First-principles data

crystal & space group & functional & result \\
\hline
intermetallic Ni2AgAl4 & R-3m & DFT-r2SCAN & calculated density 4.952 g cm⁻³; average distance from each atom to its closest neighbor 2.434 angstrom; cell length a 3.870 angstrom; cell parameter along the c axis 25.84 angstrom; mean Ag-site bond distance (CN = 8) 2.776 angstrom \\
intermetallic MoCu5 & Cmmm & DFT-PBEsol & calculated density 9.401 g cm⁻³; average distance from each atom to its closest neighbor 2.491 angstrom; cell length a 4.228 angstrom; unit-cell edge length b 8.160 angstrom; cell parameter along the c axis 4.235 angstrom; mean Cu-site bond distance (CN = 12) 2.628 angstrom \\
Cd3Ge5Se2Te6 & Cm & DFT-PBEsol & calculated density 6.664 g cm⁻³; average distance from each atom to its closest neighbor 2.830 angstrom; cell length a 7.272 angstrom; unit-cell edge length b 4.156 angstrom; cell parameter along the c axis 26.88 angstrom; lattice angle β of the conventional cell 94.93 degrees \\
NbMoSi3C5 & P3m1 & DFT-PBEsol & calculated density 4.831 g cm⁻³; average distance from each atom to its closest neighbor 1.927 angstrom; cell length a 3.130 angstrom; cell parameter along the c axis 13.50 angstrom; mean Mo-site bond distance (CN = 4) 2.006 angstrom \\